DFT results

Crystal  Symmetry  Case  Theory  Remark  Result
GaAl2N3  Imm2  -  MS2  doubtful  mean electron effective mass 0.26 m_e
Ti2Ga3  Cmcm  -  GGA-PBEsol  -  density 6.525 g/cm³; mean distance to the nearest neighbour 2.568 Å; lattice constant a 2.993 Å; lattice constant b 24.97 Å; lattice constant c 4.152 Å; mean distance from the Ti site to its first shell of neighbours 2.832 Å
Hg₂Be₃S₄Se  I4̄m2  -  GGA-PBEsol  -  formation energy -0.60 eV/atom
Rb5CuAs2  R-3m  -  r²SCAN  -  mean electron effective mass 0.22 m_e
MnWS₂Se₂  P3̄m1  -  PBEsol+SOC  -  density of states within about 0.2 eV of the Fermi level 0.330 states/eV per atom; largest spin moment on one atom 2.778 μB; largest orbital moment on one atom, in size 0.006 μB
HfS₃  P2₁/m  +3% axial strain along [100] at fixed cross-section  HSE06+D3  -  mean electron effective mass 0.59 m_e
V2TiSi2C5  P3m1  +0.5% biaxial strain in the (0001) plane  mBEEF  -  energy relative to the unstrained cell 0.640 meV/atom; mean in-plane stress, positive in tension 2.056 GPa
Zr3MoSe6  R-3  -  r²SCAN  -  net magnetic moment 0.17 μB/atom